DFT results

Compound, Symmetry, Method, Remark, Hole mass (harmonic mean over directions) [m_e]
CdPbSTe, R3m, BEEF-vdW, -, 0.610
BiLiSr, I4₁md, GGA-PBEsol, doubtful: the gap is so narrow that the bands may be inverted, 0.629
ordered Ge₂Te₀.₅Se₀.₅S₂, P1, N12, doubtful: it relaxed to a cell whose proportions differ from the given one's by over 8%, 1.230
ordered ZrS₀.₅Se₀.₅Te, R3m, GGA-PBEsol, doubtful: the gap is so narrow that the bands may be inverted, 0.500